First-principles data

At the PBEsol+SOC level, niobium molybdenum sulfide (NbMoS₄) (No. 187) shows a N(E) within ~0.2 eV of E_F of 0.447 states/eV per atom. According to DFT (r2SCAN), ZnTlGe (P63mc) has a N(E) within ~0.2 eV of E_F of 0.385 states/eV per atom.